Computed values

formula & space group & case & method & energy of hydrolysis to CH4 [eV per H₂O] \\
\hline
Sc$_{4}$C$_{3}$ & I$\bar{4}$3d & anion: C & r2SCAN & -4.17 \\